Simulation summary

As2 Cs2 Hg1 Na2 (R-3m)
functional: PBEsol+SOC
lowest optical phonon frequency at Γ (imaginary shown as negative): 29.10 cm-1

MgYPt2Si2 (P-3m1)
functional: PET-OMat-S (machine-learned potential)
elastic constant C<sub>44</sub>: 37.82 GPa
Voigt-Reuss-Hill Poisson ratio ν<sub>VRH</sub>: 0.326
polycrystalline longitudinal elastic wave velocity v<sub>l</sub>: 4.535 km/s
v<sub>t</sub> (polycrystal): 2.304 km/s
elastic-constant Debye temperature T<sub>D</sub>: 295.0 K